| crystal | method | remark | shortest Mo-Si distance (adsorbate Mo, surface Si) [Å] | shortest adsorbate-surface Mo-Mo bond length [Å] | shortest I-Si distance (adsorbate I, surface Si) [Å] | shortest O-Si distance (adsorbate O, surface Si) [Å] | shortest O-Mo distance (adsorbate O, surface Mo) [Å] | max. Mo-I bond length (adsorbate) [Å] |
|---|---|---|---|---|---|---|---|---|
| adsorbed MoO2I2 on Si-terminated tetragonal MoSi2(112) | rev-vdW-DF2 | the surface itself rearranges; some starts fell apart, so it may be short-lived | 2.49 | 3.09 | 2.62 | 1.67 | 2.12 | 2.93 |